First-principles data

Task: estimate the ωB97M(2)//PBE0-D3(BJ) result for the gas-phase reaction La(NMe2)3 → LaH(NMe2)2 + MeN=CH2 (remark: not checked against measurements; the saddle lies below the separated products).
Answer: one-step activation enthalpy at 298 K 110.0 kJ/mol